First-principles data

We ran rVV10 on monoclinic Sn2SO2 [Cm] and found that its formation energy is -1.16 eV per atom.
We ran DFT-LDA on tetragonal HfRh2Cu [P4/mmm] and found that its formation energy is -0.69 eV per atom.
We ran optPBE-vdW on rhombohedral Ge3Sc2Se2Te4 [R3m] and found that its formation energy is -0.63 eV per atom.
We ran HSE06+D3(BJ) on monoclinic VMoNbS6 [Cm] and found that its formation energy is -1.15 eV per atom.
We ran PET-OMat-S (machine-learned potential) on trigonal In6N5As [P31m] and found that its formation energy is 0.06 eV per atom.
When hexagonal HfZrB4 [P6/mmm] is calculated with revTPSS, the formation energy is -1.12 eV per atom.
We ran PET-MAD-S 1.6 (machine-learned potential) on trigonal NaInHfF6 [P312] and found that its formation energy is -3.34 eV per atom.
We ran MACE-MPA-0 (machine-learned potential) on trigonal As3GaN4 [P3m1] and found that its formation energy is 0.61 eV per atom.
We ran r2SCAN meta-GGA on triclinic Li6Br2I3Cl [P1] and found that its formation energy is -1.70 eV per atom.
We ran r2SCAN+D3(BJ) on Zn2AlNO2 [Cmc21] and found that its formation energy is -1.71 eV per atom.
We ran LDA+SOC on tetragonal TaW2Mo3 [P4/mmm] (remark: doubtful: it includes the strain energy of another functional's geometry) and found that its formation energy is -0.07 eV per atom.
We ran GGA-PBEsol on rhombohedral Rb2I2Br3Cl [R3m] and found that its formation energy is -1.13 eV per atom.
We ran r2SCAN+D3(BJ)-ATM on rhombohedral In6AlP5As2 [R3m] (remark: doubtful: it includes the strain energy of another functional's geometry) and found that its formation energy is -0.40 eV per atom.
We ran r2SCAN+rVV10 on Pt4S5Te3 [P3m1] and found that its formation energy is -0.39 eV per atom.
When orthorhombic In2NAs [Pmc2_1] is calculated with MACE-MPA-0 (machine-learned potential), the formation energy is -0.01 eV per atom.
We ran r2SCAN meta-GGA on monoclinic Sn4Se5S3 [Cm] and found that its formation energy is -0.45 eV per atom.
When orthorhombic MoW2N6 [C222] is calculated with r2SCAN meta-GGA, the formation energy is -0.23 eV per atom.
When rhombohedral HfSi3CGe3 [R3m] is calculated with PET-OMat-S (machine-learned potential), the formation energy is 0.03 eV per atom.
When LaPdSi [P63/mmc] is calculated with N12, the formation energy is -0.95 eV per atom.
We ran r2SCAN+D3(BJ)-ATM+SOC on hexagonal CaRh3InGe [P-6m2] and found that its formation energy is -0.55 eV per atom.
We ran HSE06 hybrid DFT on monoclinic MgGeAs2O8 [C2/m] and found that its formation energy is -1.62 eV per atom.
We ran r2SCAN-L on hexagonal NaInSe2 [P-6m2] and found that its formation energy is -0.62 eV per atom.
When cubic LiAg3HfSe4 [P-43m] is calculated with TM, the formation energy is -0.60 eV per atom.
We ran GGA-PBEsol on cubic Ba2YAsO6 [Fm-3m] and found that its formation energy is -2.68 eV per atom.
We ran MACE-MPA-0 (machine-learned potential) on tetragonal Ir4CuAl3 [P4/mmm] and found that its formation energy is -0.68 eV per atom.
We ran DFT-LDA on Hf2SnN MAX phase [P63/mmc] and found that its formation energy is -1.33 eV per atom.
When ilmenite-type MgGeO3 is calculated with DFT-LDA, the formation energy is -2.51 eV per atom. Experiment gives MgGeO3 (phase not stated) a formation enthalpy of -1208.3 kJ/mol (298 K).
We ran r2SCAN+SOC on orthorhombic K4Na3LiS2Se2 [Fmm2] and found that its formation energy is -1.32 eV per atom.
We ran PET-MAD-S 1.6 (machine-learned potential) on Ta2Hf2GeSi [P4mm] and found that its formation energy is -0.29 eV per atom.
When orthorhombic AgPt3 [Pmmm] is calculated with r2SCAN+rVV10 (remark: doubtful: it includes the strain energy of another functional's geometry), the formation energy is 0.02 eV per atom.
We ran PET-MAD-S 1.6 (machine-learned potential) on orthorhombic Ga3AlPBi2As [Pmm2] and found that its formation energy is -0.19 eV per atom.
We ran SCAN+rVV10 on rhombohedral CaPdZnGe [R3m] (remark: doubtful: it includes the strain energy of another functional's geometry) and found that its formation energy is -0.59 eV per atom.